Q: What does DFT (LDA) give for Mo2SSeTe2 (space group R3m) (-1.2% biaxial strain in the (0001) plane)?
A: The strain-induced change in total energy is 4.040 meV atom⁻¹ and the mean in-plane stress (negative in compression) is -2.601 GPa.

Task: estimate the DFT-r2SCAN result for rhombohedral KNa2Au3P2 (potassium sodium gold phosphide) (space group No. 166) (sheared by +1.5% between the [1-100] and [0001] axes).
Answer: strain-induced change in total energy 0.279 meV atom⁻¹ and σ_shear 0.256 GPa

Q: What does PBEsol+D3(BJ) give for trigonal ordered Sn1.5Si1.5Pb (space group No. 156) (ε_biax = +1% in the (10-10) plane, all other strains zero)?
A: The strain-induced change in total energy is 2.258 meV atom⁻¹ and the mean in-plane stress (negative in compression) is 1.188 GPa.

Q: What does MACE-MPA-0 (machine-learned potential) give for PdF3 (space group R-3c) (+3.6% shear strain between [1-100] and [11-20])?
A: The strain-induced change in total energy is 1.217 meV atom⁻¹ and the σ_shear is 0.748 GPa.

Q: What does DFT (LDA) give for Pb3Sn2SeTe4 (space group I4mm) (-1.2% uniaxial strain along [100])?
A: The strain-induced change in total energy is 0.755 meV atom⁻¹ and the longitudinal stress in uniaxial tension (+) or compression (−) is -0.608 GPa.

Q: What does DFT-PBEsol give for rhombohedral In3GaP3Sb (space group No. 160) ([1-100] axis strained uniaxially by -1.5%)?
A: The strain-induced change in total energy is 1.563 meV atom⁻¹ and the longitudinal stress in uniaxial tension (+) or compression (−) is -1.283 GPa.

Q: What does DFT-PBEsol give for tetragonal K2CdSnS4 (potassium cadmium tin sulfide) (space group No. 121) (biaxially strained by +0.5% in the (110) plane)?
A: The strain-induced change in total energy is 0.239 meV atom⁻¹ and the mean in-plane stress (negative in compression) is 0.306 GPa.

Q: What does PET-OMAD-S (machine-learned potential) give for tetragonal Ta2Si (tantalum silicide) (space group No. 140) (biaxially strained by -3% in the (001) plane)?
A: The strain-induced change in total energy is 28.27 meV atom⁻¹ and the mean in-plane stress (negative in compression) is -10.38 GPa.

Task: estimate the DFT-r2SCAN result for Al3P2As (space group I-4m2) (+1.5% biaxial strain in the (001) plane, other dimensions held).
Answer: strain-induced change in total energy 5.620 meV atom⁻¹ and mean in-plane stress (negative in compression) 2.751 GPa

Task: estimate the PET-OMAD-S (machine-learned potential) result for Ge8SiC (space group Imm2) (-1.2% biaxial strain in the (001) plane).
Answer: strain-induced change in total energy 2.491 meV atom⁻¹ and mean in-plane stress (negative in compression) -1.677 GPa

Task: estimate the PET-OMAD-S (machine-learned potential) result for monoclinic Be2Sn2PAs3 (space group No. 5) (ε_biax = +3% in the (001) plane, all other strains zero).
Answer: strain-induced change in total energy 17.50 meV atom⁻¹ and mean in-plane stress (negative in compression) 4.129 GPa

Task: estimate the rigid-ion Morse (force field) result for tetragonal TiGeO4 (space group No. 119) (biaxially strained by +2% in the (001) plane).
Answer: strain-induced change in total energy 8.811 meV atom⁻¹ and mean in-plane stress (negative in compression) 6.406 GPa

Q: What does DFT-r2SCAN give for rock-salt MgO ([001] axis strained uniaxially by +2%)?
A: The strain-induced change in total energy is 2.646 meV atom⁻¹ and the longitudinal stress in uniaxial tension (+) or compression (−) is 4.902 GPa.

Q: What does PET-OMat-S (machine-learned potential) give for arsenopyrite-type IrN2 ([100] axis strained uniaxially by -0.75%)?
A: The strain-induced change in total energy is 1.104 meV atom⁻¹ and the longitudinal stress in uniaxial tension (+) or compression (−) is -5.049 GPa.

Task: estimate the DFT-r2SCAN result for monoclinic LaYTa2O8 (lanthanum yttrium tantalum oxide) (space group No. 3) (ε_biax = +2.4% in the (001) plane, all other strains zero).
Answer: strain-induced change in total energy 13.76 meV atom⁻¹ and mean in-plane stress (negative in compression) 6.573 GPa

Task: estimate the rVV10 result for rhombohedral Sb2Se2Te (space group No. 160) ([1-100] axis strained uniaxially by -2.4%).
Answer: strain-induced change in total energy 3.224 meV atom⁻¹ and longitudinal stress in uniaxial tension (+) or compression (−) -1.431 GPa